CaVS3 (space group Cmc2_1, no. 36) by DFT (r2SCAN) => near-Fermi-level density of states (DOS, window half-width ≈ 0.2 eV) 0.355 states/eV per atom, degree of spin polarisation around E_F 66.80 %, largest atomic spin magnetic moment 0.935 μB
MnN2Se2 (space group P-3m1, no. 164) by rSCAN => near-Fermi-level density of states (DOS, window half-width ≈ 0.2 eV) 0.127 states/eV per atom, degree of spin polarisation around E_F 94.53 %, largest atomic spin magnetic moment 3.322 μB
Zr2WSi2 (space group P4/mbm, no. 127) by LDA+SOC => near-Fermi-level density of states (DOS, window half-width ≈ 0.2 eV) 0.291 states/eV per atom
eta-AuSn4 (space group Ccce) by vdW-DF3-opt2 => near-Fermi-level density of states (DOS, window half-width ≈ 0.2 eV) 0.454 states/eV per atom
Mo3Cr2 (space group P4/mmm, no. 123) by SCAN => near-Fermi-level density of states (DOS, window half-width ≈ 0.2 eV) 0.517 states/eV per atom
SrCu2O3 (space group Cmmm, no. 65) by BEEF-vdW => near-Fermi-level density of states (DOS, window half-width ≈ 0.2 eV) 0.344 states/eV per atom
CdSnZn2Te4 (space group C2/m, no. 12) by hybrid DFT (HSE06) => near-Fermi-level density of states (DOS, window half-width ≈ 0.2 eV) 0.116 states/eV per atom
Ag2SnPbTe4 (space group Fmm2, no. 42), same cell size and shape as Ag2SnGeTe4 by vdW-DF3-opt2 => near-Fermi-level density of states (DOS, window half-width ≈ 0.2 eV) 0.073 states/eV per atom
Mn2Co3Ni5 (space group P4/mmm, no. 123), same cell size and shape as Mn2Pt3Ni5 by DFT (r2SCAN) => near-Fermi-level density of states (DOS, window half-width ≈ 0.2 eV) 0.881 states/eV per atom, degree of spin polarisation around E_F -70.01 %, largest atomic spin magnetic moment 3.812 μB
IrCo8 (space group I4/mmm, no. 139) by SOGGA => near-Fermi-level density of states (DOS, window half-width ≈ 0.2 eV) 1.290 states/eV per atom, degree of spin polarisation around E_F -45.67 %, largest atomic spin magnetic moment 1.610 μB
Fe3Co4Sn (space group P4/mmm, no. 123) by LAK => near-Fermi-level density of states (DOS, window half-width ≈ 0.2 eV) 0.177 states/eV per atom, degree of spin polarisation around E_F 70.70 %, largest atomic spin magnetic moment 3.232 μB
Cu2Se3 (space group Cmcm), +0.8% biaxial strain in the (010) plane by mBEEF => near-Fermi-level density of states (DOS, window half-width ≈ 0.2 eV) 0.483 states/eV per atom
W2Zr3N5 (space group P-6m2), on the lattice of W2Mo3N5 by DFT-PBEsol => near-Fermi-level density of states (DOS, window half-width ≈ 0.2 eV) 0.217 states/eV per atom
MoCrPt6 (space group P4/mmm, no. 123), biaxially strained by +3% in the (100) plane by DFT-PBEsol => near-Fermi-level density of states (DOS, window half-width ≈ 0.2 eV) 0.904 states/eV per atom, degree of spin polarisation around E_F 42.89 %, largest atomic spin magnetic moment 3.165 μB, ΔE vs. the undeformed cell 25.18 meV per atom, ⟨σ_∥⟩ (tension positive) 8.550 GPa
Ba2Au4Zn3Ga (space group P-4m2, no. 115), (001) plane strained biaxially by +4.5%, remaining dimensions unchanged by DFT (LDA) => near-Fermi-level density of states (DOS, window half-width ≈ 0.2 eV) 0.409 states/eV per atom
Zr3NbMg2C2 (space group P3m1, no. 156) by WC => near-Fermi-level density of states (DOS, window half-width ≈ 0.2 eV) 0.888 states/eV per atom
Cd3Sn2Se2Te3 (space group C2/m, no. 12), biaxially strained by +1.5% in the (001) plane by r2SCAN-L => near-Fermi-level density of states (DOS, window half-width ≈ 0.2 eV) 0.064 states/eV per atom
HfNiGa (space group P-62m, no. 189) by WC => near-Fermi-level density of states (DOS, window half-width ≈ 0.2 eV) 0.324 states/eV per atom
WNb2Ge2Si4 (space group C2/m), +3% uniaxial strain along [001] by DFT (LDA) => near-Fermi-level density of states (DOS, window half-width ≈ 0.2 eV) 0.283 states/eV per atom
Ti3Ru4Sb (space group R-3m) by DFT (r2SCAN) => near-Fermi-level density of states (DOS, window half-width ≈ 0.2 eV) 0.770 states/eV per atom
Co4Ni (space group Immm, no. 71), biaxially strained by +2% in the (100) plane by DFT-PBEsol => near-Fermi-level density of states (DOS, window half-width ≈ 0.2 eV) 1.126 states/eV per atom, degree of spin polarisation around E_F -73.23 %, largest atomic spin magnetic moment 1.658 μB, ⟨σ_∥⟩ (tension positive) 8.671 GPa
L12 Ni3Sn, (001) plane strained biaxially by +1%, remaining dimensions unchanged by OFR2 (remark: doubtful: the average over energy may be far from the value at the Fermi level itself, and can even change the other way) => near-Fermi-level density of states (DOS, window half-width ≈ 0.2 eV) 0.702 states/eV per atom
Rh7Sn3 (space group C2/m, no. 12), under 9 GPa pressure by optB86b-vdW => near-Fermi-level density of states (DOS, window half-width ≈ 0.2 eV) 0.611 states/eV per atom
B2 NiMn, uniaxial strain ε = +1% along [001] by DFT-PBEsol => near-Fermi-level density of states (DOS, window half-width ≈ 0.2 eV) 0.774 states/eV per atom, Fermi velocity averaged over the Fermi surface 3.299 10⁵ m/s, degree of spin polarisation around E_F -64.62 %, largest atomic spin magnetic moment 3.420 μB, ΔE vs. the undeformed cell -0.074 meV per atom, tension-positive uniaxial stress 0.094 GPa
Y4Ru2NiGa (space group R-3m, no. 166) by DFT-PBEsol => near-Fermi-level density of states (DOS, window half-width ≈ 0.2 eV) 0.627 states/eV per atom
Ti5Ni3 (space group P4/mmm, no. 123), biaxially strained by -1.2% in the (001) plane by MS0 => near-Fermi-level density of states (DOS, window half-width ≈ 0.2 eV) 0.890 states/eV per atom
CSn4 (space group I4_1/amd, no. 141) by hybrid DFT (HSE06) (remark: doubtful) => near-Fermi-level density of states (DOS, window half-width ≈ 0.2 eV) 0.158 states/eV per atom
LiK2F6 (space group P-62m) by DFT (r2SCAN) (remark: doubtful: a missing or small moment may come from starting with too little spin, or none) => near-Fermi-level density of states (DOS, window half-width ≈ 0.2 eV) 1.806 states/eV per atom
NaUN4 (space group R-3m, no. 166) by MS-PBEl => near-Fermi-level density of states (DOS, window half-width ≈ 0.2 eV) 0.684 states/eV per atom
neptunium monophosphide (space group Fm-3m, no. 225) by DFT-PBEsol => near-Fermi-level density of states (DOS, window half-width ≈ 0.2 eV) 3.303 states/eV per atom, Fermi velocity averaged over the Fermi surface 0.915 10⁵ m/s, degree of spin polarisation around E_F 87.33 %, Voigt–Reuss–Hill shear modulus 34.78 GPa, Hill-averaged Young's modulus 93.67 GPa, single-crystal elastic constant C11 277.9 GPa
Np2Rh2Sn (space group P4/mbm, no. 127), uniaxial strain ε = +3% along [001] by TASK => near-Fermi-level density of states (DOS, window half-width ≈ 0.2 eV) 0.820 states/eV per atom, degree of spin polarisation around E_F 57.89 %, largest atomic spin magnetic moment 3.823 μB
Fe5CoNi (space group Cm, no. 8), biaxially strained by -3% in the (100) plane by optB88-vdW => near-Fermi-level density of states (DOS, window half-width ≈ 0.2 eV) 0.922 states/eV per atom, degree of spin polarisation around E_F -57.36 %, largest atomic spin magnetic moment 2.630 μB